formula	symmetry	case	method	remark	relative energy taking the Pm atomic ordering with 44% unlike-species pairs as zero [meV/atom]
AlInN2	Pm	56% unlike-species pairs, Pm ordering	PET-OMAD-S (machine-learned potential)	doubtful: the cells may differ in a second way, such as a distortion that only some of them made, so their differences needn't come from the stated change	-1.158
GaAlP2	Pmm2	-	PET-MAD-S 1.6 (machine-learned potential)	-	0.762
Ge4SSe2Te	Pm	Pm order with 22% unlike pairs	r2SCAN+rVV10	-	-0.821
In2PAs	Pm	Pm order with 56% unlike pairs	PBE+D3(BJ)	doubtful: it includes the strain energy of another functional's geometry	-1.886